Simulation summary

[DFT-PBEsol] AlGaInS₆Sc in R3: bulk modulus = 69 GPa
[DFT-PBEsol] PuRu3B2 in P6/mmm: formation energy = -0.47 eV per atom
[PET-OMat-S (machine-learned potential)] Cr₃O₃S₂Sr₂ in Pbam: shear modulus (Hill average) = 29.20 GPa, Young's modulus (Hill average) = 76.34 GPa, Poisson's ratio (Hill average) = 0.307, longitudinal speed of sound in a polycrystal = 4.827 km/s, transverse speed of sound in a polycrystal = 2.546 km/s, elastic Debye temperature = 333.9 K
[DFT-PBEsol] MnRuRhGa in R3m: density of states within about 0.4 eV of the Fermi level = 0.620 states/eV per atom, largest spin moment on one atom = 3.126 μB